Calculated properties

Sc<sub>3</sub>RhIn<sub>3</sub>Sn<sub>2</sub> (space group P-62m, No. 189) by DFT (r2SCAN) -> Re(ε) at 633 nm 8.2, imaginary permittivity ε″ at 633 nm 19
ScTe (space group P-6m2) by r2SCAN+rVV10 -> Re(ε) at 633 nm 9.6, imaginary permittivity ε″ at 633 nm 7.2
Y6CTe3S2 (space group C2/m) by DFT (r2SCAN) -> Re(ε) at 633 nm 7.2, imaginary permittivity ε″ at 633 nm 7.7
Pd<sub>9</sub>Ge<sub>2</sub>Bi (space group P4/mmm, No. 123) by DFT (r2SCAN) -> Re(ε) at 633 nm -7.7, imaginary permittivity ε″ at 633 nm 40
Mg<sub>7</sub>Al<sub>13</sub> (space group P-3m1, No. 164) by DFT (r2SCAN) -> Re(ε) at 633 nm -40, imaginary permittivity ε″ at 633 nm 26
Sc2Nb3Si3 (space group Amm2) by DFT (r2SCAN) -> Re(ε) at 633 nm 3.3, imaginary permittivity ε″ at 633 nm 23
Hf<sub>2</sub>Zr<sub>2</sub>Pd (space group C2/m, No. 12) by DFT (r2SCAN) -> Re(ε) at 633 nm -5.8, imaginary permittivity ε″ at 633 nm 19
Mg3Ru2 (space group P4132) by DFT (r2SCAN) -> Re(ε) at 633 nm 5.9, imaginary permittivity ε″ at 633 nm 28